According to PBEsol ΔSCF on r2SCAN geometries, a Ti atom (bonded to 5 N at 1.94 to 2.12 Å; 4.1 Å from the defect's centre; 0.3 Å into the electrode from the electrode's outer plane) at H on O's site (2.6 Å into the amorphous HfO2 from the electrode's outer plane) in a stack of sandwich of non-crystalline HfO2 between TiN(001) slabs (oxygen content raised by 5.2 atoms per nm²) (remark: atoms' shifts narrowly missed their lab check; one small model of the interface; the stack has a lower, rebuilt form; atoms move off their sites) has a ΔEB(Ti 2p) relative to the same atom in the defect-free system of -0.53 eV, an initial-state contribution to the Ti 2p core-level shift relative to the same atom without the defect of -0.05 eV and a final-state contribution to the Ti 2p core-level shift relative to the same atom without the defect of -0.48 eV.

At the r2SCAN ΔSCF level, a Ti atom (bonded to 1 O at 2.32 Å, 3 Al at 2.73 to 3.07 Å and 4 Ti at 2.89 to 3.00 Å; 2.3 Å from the defect's centre; 0.3 Å outside the electrode's outer plane) at a C vacancy (2.0 Å into the electrode from the electrode's outer plane) in a stack of monoclinic-phase HfO2(001) capacitor with Ti3AlC(001) electrodes (remark: atoms' shifts narrowly missed their lab check; one small model of the interface; the stack's own moments are left out) shows a ΔEB(Ti 2p) relative to the same atom in the defect-free system of -0.08 eV.

According to r2SCAN ΔSCF, a H interstitial in anatase TiO2 [I41/amd, no. 141] (charge +1, atom: Ti with 6 O at 1.90 to 2.18 Å, 2.6 Å from the defect) (remark: such values missed their lab check, which had only other elements) has a Ti 2p core-level shift relative to the perfect crystal of 0.16 eV, a Ti 2p BE shift due to initial-state effects, relative to the perfect lattice of 0.15 eV and a screening contribution to the Ti 2p binding-energy shift with respect to the pristine crystal of 0.01 eV.

At the LAK ΔSCF on r2SCAN geometries level, a Ti atom (bonded to 1 H at 1.74 Å and 5 N at 2.14 to 2.20 Å; bonded to the added H; 2.3 Å into the electrode from the electrode's outer plane that the polarization points towards) at interstitial H (2.6 Å into the electrode from the electrode's outer plane that the polarization points towards) in a stack of TiN(111)/orthorhombic Hf0.5Zr0.5O2/TiN(111) stack with 5.6 additional O atoms per nm² (remark: atoms' shifts narrowly missed their lab check; one small model of the interface; the oxide has a head-to-head domain wall) shows a ΔEB(Ti 2p) relative to the same atom in the defect-free system of -0.05 eV.

According to HSE06 ΔSCF on r2SCAN geometries, Al on Ti's site in tetragonal SrTiO3 [I4/mcm] (charge -1, atom: Ti with 6 O at 1.90 to 2.05 Å, 3.8 Å from the defect) (remark: such values missed their lab check, which had only other elements) has a Ti 2p core-level shift relative to the perfect crystal of -0.08 eV.

At the PBEsol ΔSCF on r2SCAN geometries level, a Ti atom (bonded to 2 O at 1.95 to 2.23 Å and 4 N at 1.97 to 2.19 Å; 3.1 Å from the defect's centre; in the electrode's outer plane) at Al on N's site (2.0 Å into the monoclinic ZrO2(010) from the electrode's outer plane) in a stack of TiN(001)/m-ZrO2(010)/TiN(001) (+5.5 O/nm²) (remark: atoms' shifts narrowly missed their lab check; one small model of the interface; includes a wider rearrangement of the stack; atoms move off their sites) shows a ΔEB(Ti 2p) relative to the same atom in the defect-free system of -0.45 eV, an initial-state contribution to the Ti 2p core-level shift relative to the same atom without the defect of -0.38 eV and a final-state contribution to the Ti 2p core-level shift relative to the same atom without the defect of -0.07 eV.

At the HSE06 ΔSCF on r2SCAN geometries level, Ti on Si's site next to interstitial H in β-Si3N4 [P63/m] (charge +1, atom: Ti with 4 N at 1.85 to 2.00 Å and 1 H at 2.27 Å, part of the defect) (remark: such values missed their lab check, which had only other elements) shows a Ti 2p core-level shift with respect to Ti_Si in the 0 charge state of 0.77 eV.